First-principles data

Formula	Space group	Theory	Remark	Result
CdCu2S2SiTe2	C2, no. 5	PBEsol	-	hole mass (harmonic mean over directions) 0.217 m_e; shear modulus (Hill average) 26.09 GPa; Young's modulus (Hill average) 69.46 GPa; highest zone-centre vibration of the computed cell 459.0 cm⁻¹; Poisson's ratio (Hill average) 0.331; longitudinal speed of sound in a polycrystal 4.379 km/s
ordered Mg0.25Hg0.75S	P-4m2, no. 115	WC	doubtful: the gap is so narrow that the bands may be inverted	hole mass (harmonic mean over directions) 0.105 m_e
ordered ZnSn0.5Si0.5As0.5P1.5	P1, no. 1	LDA	-	hole mass (harmonic mean over directions) 0.214 m_e
In4AlP5	R3m	BEEF-vdW	-	hole mass (harmonic mean over directions) 0.170 m_e
Ac4N2Se3	C2/m, no. 12	TASK	doubtful	hole mass (harmonic mean over directions) 1.388 m_e
S2Sb6SeZn3	Cm, no. 8	r²SCAN+D3(BJ)	-	hole mass (harmonic mean over directions) 0.224 m_e; highest zone-centre vibration of the computed cell 330.4 cm⁻¹; energy of mixing from ZnSb2Se and ZnSb2S in the R3m structure -1.227 meV/atom
BaYS2F	P4/mmm	r2SCAN	-	hole mass (harmonic mean over directions) 0.593 m_e
Ag2HgSSiTe3	Cm, no. 8	PBEsol	-	hole mass (harmonic mean over directions) 0.149 m_e; shear modulus (Hill average) 11.44 GPa; Young's modulus (Hill average) 30.83 GPa; Poisson's ratio (Hill average) 0.347; longitudinal speed of sound in a polycrystal 2.775 km/s
CdMg3O4	Cmmm	BEEF-vdW	doubtful	hole mass (harmonic mean over directions) 1.486 m_e
I8Li2ScY	C2/m, no. 12	LAK	doubtful	hole mass (harmonic mean over directions) 1.073 m_e
Ga2GeO6Zn	R3, no. 146	r²SCAN+D3(BJ)-ATM	-	hole mass (harmonic mean over directions) 2.002 m_e
CsLuSSe	R3m, no. 160	PBEsol	doubtful	hole mass (harmonic mean over directions) 0.500 m_e